{"formula": "LaY3O6", "sg": "Ia-3", "case": "neutral Y vacancy, Y-rich", "xc": "r2SCAN", "defect formation enthalpy ΔH_f [eV]": 13.30}
{"formula": "Y3MgRuIr2Zn2", "sg": "Amm2", "case": "(0 1 0) surface plane, Y termination above Ir", "xc": "r2SCAN", "outward relaxation of surface Y atoms relative to the slab center [Å]": -0.17}
{"formula": "WMoF6", "sg": "R-3", "case": "(0001) surface plane, a half layer of Mo termination above 3 F, from the bulk band edges", "xc": "r2SCAN+U", "CBM depth below vacuum [eV]": 2.81}
{"formula": "TiCrC2", "sg": "P6_3/mmc", "case": "(0001) surface plane, a half layer of Ti termination above C", "xc": "r2SCAN", "outward relaxation of surface Ti atoms relative to the slab center [Å]": -0.27}
{"formula": "BaTi5O11", "sg": "P21/c", "case": "N on O's site, site 4e at 0.48 0.24 0.24", "xc": "HSE06", "remark": "further charges may be stable", "transition level ε(+/3+) measured from the VBM [eV]": 2.14, "transition level ε(+/3+) measured down from the CBM [eV]": 2.23, "transition level ε(-/+) measured from the VBM [eV]": 2.25, "transition level ε(-/+) measured down from the CBM [eV]": 2.12}
{"formula": "ilmenite-type zinc metastannate", "sg": "R-3", "case": "antimony dopant on a tin site", "xc": "DD-RSH-CAM", "transition level ε(0/+) measured from the VBM [eV]": 4.62, "transition level ε(0/+) measured down from the CBM [eV]": 0.02}
{"formula": "Ca5Pd2In", "sg": "I4/mcm", "case": "(110) surface, ending in Pd over 2 Ca", "xc": "r2SCAN", "WF [eV]": 3.23}
{"formula": "Na4HgP2", "sg": "R-3m", "case": "phosphorus monovacancy, defect formation energy minimized over growth conditions", "xc": "r2SCAN+rVV10 with HSE06 band edges", "defect formation energy at the valence band maximum (q = +1) [eV]": 0.22, "defect formation energy at the valence band maximum (q = 0) [eV]": 1.47, "defect formation energy at the valence band maximum (q = -1) [eV]": 3.13}
{"formula": "Al5C3N", "sg": "P6_3mc", "case": "aluminum monovacancy, 2b site (1/3, 2/3, 0.89)", "xc": "r2SCAN with HSE06 band edges", "remark": "further charges may be stable", "number of unpaired electrons (q = -2)": 1, "number of unpaired electrons (q = -3)": 0.00}
{"formula": "BaCuScSeS2", "sg": "Cmcm", "case": "(0 1 1) surface plane, Cu termination above SeS, from the bulk band edges", "xc": "HSE06", "CBM depth below vacuum [eV]": 3.90}
{"formula": "BaMgO2", "sg": "Cmcm", "case": "magnesium on the barium site", "xc": "r2SCAN with HSE06 band edges", "PL band width W(300 K) for electron capture by the +1 state [eV]": 0.57}
{"formula": "RhPSe", "sg": "P213", "case": "Se vacancy, in the growth that favours it most", "xc": "r2SCAN with HSE06 band edges", "remark": "further charges may be stable", "defect formation energy at the valence band maximum (q = +2) [eV]": 1.70, "defect formation energy at the valence band maximum (q = +1) [eV]": 2.27, "defect formation energy at the valence band maximum (q = 0) [eV]": 3.02, "defect formation energy at the valence band maximum (q = -1) [eV]": 4.51}